Simulation summary

The (001) surface of MgIr2O6 (P42/mnm) (13.9 Å film) was studied in r2SCAN, where its mean distance to the nearest neighbour equals 1.894 Å, its distance between the film's outermost nuclei equals 13.62 Å and its shortest distance between two atoms equals 1.759 Å.
Within r2SCAN+D3(BJ), a sheet of NbFeSe2 (P21/c) (2 layers) is found to have a mean distance to the nearest neighbour of 2.467 Å, a height between the outermost atoms of 10.77 Å and a mean spacing of the layers of 6.653 Å.
Within r2SCAN, the (010) surface plane of monoclinic Sn$_{6}$AsTe$_{3}$S$_{2}$ (C2/m) (19.1 Å slab) is found to have a mean distance to the nearest neighbour of 2.824 Å, a distance between the film's outermost nuclei of 17.58 Å and a shortest distance between two atoms of 2.663 Å.
The (100) surface of Pd2Au8Al (C2/m) (6.9 Å film) was studied in r2SCAN, where its mean distance to the nearest neighbour equals 2.691 Å, its distance between the film's outermost nuclei equals 5.566 Å and its shortest distance between two atoms equals 2.617 Å.
The (100) surface of CaLa5Au6 (Immm) (7.9 Å film) was studied in r2SCAN, where its mean distance to the nearest neighbour equals 3.121 Å, its distance between the film's outermost nuclei equals 5.464 Å and its shortest distance between two atoms equals 3.064 Å.
Within PBEsol, the (11-20) surface plane of trigonal InAuCo (P3m1) (4.4 Å slab) is found to have a mean distance to the nearest neighbour of 2.538 Å, a distance between the film's outermost nuclei of 3.139 Å and a shortest distance between two atoms of 2.280 Å.
Within r2SCAN, the (100) surface of SrAuP (I41md) (8.5 Å film) is found to have a mean distance to the nearest neighbour of 2.634 Å, a distance between the film's outermost nuclei of 6.609 Å and a shortest distance between two atoms of 2.333 Å.
Within HSE06, the (11-20) surface plane of trigonal GaB$_{3}$N$_{3}$P (P3m1) (4.3 Å slab) is found to have a mean distance to the nearest neighbour of 1.586 Å, a distance between the film's outermost nuclei of 3.548 Å and a shortest distance between two atoms of 1.411 Å.
Within r2SCAN, the (100) surface plane of orthorhombic Ag$_{5}$PdBa$_{6}$ (Cmmm) (8.4 Å slab) is found to have a mean distance to the nearest neighbour of 3.348 Å, a distance between the film's outermost nuclei of 5.915 Å and a shortest distance between two atoms of 3.162 Å.
Within HSE06, the (010) surface plane of monoclinic Al$_{3}$Ga$_{2}$As$_{5}$ (Cm) (8.0 Å slab) is found to have a mean distance to the nearest neighbour of 2.436 Å, a distance between the film's outermost nuclei of 6.521 Å and a shortest distance between two atoms of 2.422 Å.
The (010) surface plane of monoclinic Ga$_{2}$CuSc$_{2}$ (C2/m) (8.2 Å slab) was studied in r2SCAN, where its mean distance to the nearest neighbour equals 2.555 Å, its distance between the film's outermost nuclei equals 6.649 Å and its shortest distance between two atoms equals 2.338 Å.
Within r2SCAN, the (001) surface plane of tetragonal Cu$_{8}$Fe (I4/mmm) (7.1 Å slab) (remark: not the ground state) is found to have a mean distance to the nearest neighbour of 2.494 Å, a distance between the film's outermost nuclei of 5.533 Å and a shortest distance between two atoms of 2.480 Å.
The (100) surface plane of tetragonal Ni$_{8}$Ru (I4/mmm) (11.2 Å slab) was studied in r2SCAN, where its mean distance to the nearest neighbour equals 2.431 Å, its distance between the film's outermost nuclei equals 9.798 Å and its shortest distance between two atoms equals 2.380 Å.
Within PBEsol, the (111) surface of Co (Fm-3m) (10.0 Å film) is found to have a mean distance to the nearest neighbour of 2.412 Å, a distance between the film's outermost nuclei of 7.919 Å and a shortest distance between two atoms of 2.402 Å.
The (110) surface plane of cubic InZnScY (F-43m) (10.0 Å slab) was studied in r2SCAN, where its mean distance to the nearest neighbour equals 3.021 Å, its distance between the film's outermost nuclei equals 7.991 Å and its shortest distance between two atoms equals 2.981 Å.
Within r2SCAN, the (001) surface plane of cubic TiYF$_{6}$ (Fm-3m) (8.2 Å slab) is found to have a mean distance to the nearest neighbour of 1.981 Å, a distance between the film's outermost nuclei of 8.267 Å and a shortest distance between two atoms of 1.771 Å.
Within HSE06, the (100) surface plane of tetragonal TiMgLi$_{2}$O$_{4}$ (I-4m2) (8.1 Å slab) is found to have a mean distance to the nearest neighbour of 1.941 Å, a distance between the film's outermost nuclei of 6.649 Å and a shortest distance between two atoms of 1.791 Å.
The (100) surface of Al5P2Sb3 (Imm2) (6.2 Å film) was studied in HSE06, where its mean distance to the nearest neighbour equals 2.469 Å, its distance between the film's outermost nuclei equals 4.991 Å and its shortest distance between two atoms equals 2.327 Å.
Within r2SCAN, the (001) surface of CoCu3Sn6 (P21/c) (9.1 Å film) is found to have a mean distance to the nearest neighbour of 2.561 Å, a distance between the film's outermost nuclei of 8.417 Å and a shortest distance between two atoms of 2.397 Å.
Within r2SCAN, the (010) surface plane of orthorhombic Cu$_{2}$GeS$_{2}$Se (Imm2) (16.8 Å slab) is found to have a mean distance to the nearest neighbour of 2.253 Å, a distance between the film's outermost nuclei of 15.15 Å and a shortest distance between two atoms of 2.199 Å.
The (001) surface plane of orthorhombic Rh$_{3}$V$_{2}$ (Immm) (20.6 Å slab) was studied in r2SCAN, where its mean distance to the nearest neighbour equals 2.568 Å, its distance between the film's outermost nuclei equals 19.21 Å and its shortest distance between two atoms equals 2.542 Å.
Within r2SCAN, the (100) surface plane of tetragonal Sn$_{2}$Ti$_{2}$Sc$_{2}$O (I4/mmm) (10.3 Å slab) is found to have a mean distance to the nearest neighbour of 2.360 Å, a distance between the film's outermost nuclei of 8.549 Å and a shortest distance between two atoms of 1.987 Å.
The (001) surface plane of orthorhombic RhZrMg (Pnma) (4.1 Å slab) was studied in r2SCAN, where its mean distance to the nearest neighbour equals 2.482 Å, its distance between the film's outermost nuclei equals 2.998 Å and its shortest distance between two atoms equals 2.321 Å.
Within r2SCAN, the (10-10) surface of Hf2NbC3 (P-3m1) (11.1 Å film) is found to have a mean distance to the nearest neighbour of 2.176 Å, a distance between the film's outermost nuclei of 9.914 Å and a shortest distance between two atoms of 2.038 Å.
The (10-11) surface plane of AlB2-type zirconium diboride (P6/mmm) (8.6 Å slab) was studied in r2SCAN, where its mean distance to the nearest neighbour equals 2.015 Å, its distance between the film's outermost nuclei equals 6.952 Å and its shortest distance between two atoms equals 1.776 Å.
Within HSE06, the (100) surface plane of tetragonal ZnLi$_{2}$SiS$_{4}$ (I-4) (5.5 Å slab) is found to have a mean distance to the nearest neighbour of 2.196 Å, a distance between the film's outermost nuclei of 5.246 Å and a shortest distance between two atoms of 2.070 Å.
Within HSE06, the (11-20) surface of CaAg2S2 (P-3m1) (10.3 Å film) is found to have a mean distance to the nearest neighbour of 2.620 Å, a distance between the film's outermost nuclei of 8.505 Å and a shortest distance between two atoms of 2.552 Å.
The (11-20) surface plane of rhombohedral TlRbI$_{2}$ (R3m) (14.7 Å slab) was studied in HSE06, where its mean distance to the nearest neighbour equals 3.458 Å, its distance between the film's outermost nuclei equals 12.52 Å and its shortest distance between two atoms equals 3.337 Å.
The (110) surface plane of cubic AlAgYLa (F-43m) (5.2 Å slab) was studied in r2SCAN, where its mean distance to the nearest neighbour equals 2.997 Å, its distance between the film's outermost nuclei equals 3.454 Å and its shortest distance between two atoms equals 2.943 Å.
The (11-20) surface plane of hexagonal lanthanum oxysulfide (4.0 Å slab) was studied in r2SCAN, where its mean distance to the nearest neighbour equals 2.345 Å, its distance between the film's outermost nuclei equals 2.110 Å and its shortest distance between two atoms equals 2.201 Å.
Within r2SCAN, the (0001) surface of IrCo (R-3m) (8.3 Å film) is found to have a mean distance to the nearest neighbour of 2.554 Å, a distance between the film's outermost nuclei of 6.131 Å and a shortest distance between two atoms of 2.554 Å.
The (11-20) surface plane of rhombohedral Cu$_{3}$Ca (R-3m) (6.2 Å slab) was studied in r2SCAN, where its mean distance to the nearest neighbour equals 2.505 Å, its distance between the film's outermost nuclei equals 4.066 Å and its shortest distance between two atoms equals 2.381 Å.